Ga2AlP3 in I-4m2, +1.5% biaxial strain in the (001) plane by PBEsol (remark: without LO-TO splitting) -> ω_max(Γ) 433 cm^-1
ordered MgZr0.5Ti0.5O3 in P4/mmm by rigid-ion Morse (force field) (remark: without LO-TO splitting) -> ω_max(Γ) 1073 cm^-1